Simulation summary

Q: What does r²SCAN give for Hf3Te2Se in R32, rhombohedral (remark: without LO-TO splitting)?
A: The highest zone-center phonon frequency is 198 cm-1.

Q: What does PET-OMat-S (machine-learned potential) give for YInSc2N4 in R3m, rhombohedral (remark: without LO-TO splitting)?
A: The highest zone-center phonon frequency is 600 cm-1.

Task: estimate the HSE result for ordered W0.5Mo0.5Ru2Rh in Amm2, orthorhombic.
Answer: density of states within about 0.2 eV of the Fermi level 0.459 states/eV per atom

Task: estimate the rVV10 result for ordered GeS1.5Te0.5 in Pmn2_1, orthorhombic (on the lattice of Sn2S3Te) (remark: without LO-TO splitting).
Answer: highest zone-center phonon frequency 331 cm-1

Task: estimate the DD-RSH-CAM result for ordered Mg0.8Cd0.2O in I4/m, tetragonal (on the lattice of Mg4ZnO5).
Answer: calculated band gap 6.06 eV

Task: estimate the rSCAN result for β-brass (ZnCu).
Answer: density of states within about 0.4 eV of the Fermi level 0.236 states/eV per atom

Experimentally, Nb2AlC (MAX phase) has a band gap of 0 eV (metallic, no gap).
Task: estimate the HSE12 result for Nb2AlC in R3m.
Answer: calculated band gap 0.00 eV

Task: estimate the HSE result for ordered Ga0.5Al0.5N in Pmmn, orthorhombic (+4.5% shear strain between [010] and [001]).
Answer: calculated band gap 3.44 eV